DFT results

transition-state theory on RPBE with r2SCAN+rVV10's prefactor predicts that an isolated Ru adatom on W(110) with 0.25 ML of Ru substituted into the surface layer (remark: not checked against measurements; the added element's arrangement is assumed) has a k$_{hop}$ per path along the easiest direction (T = 25 °C) of 2.5e-05 s⁻¹, a k$_{hop}$ per path along the easiest direction (T = 100 °C) of 0.060 s⁻¹, a k$_{hop}$ per path along the easiest direction (T = 250 °C) of 420 s⁻¹ and a k$_{hop}$ per path along the easiest direction (T = 400 °C) of 57000 s⁻¹.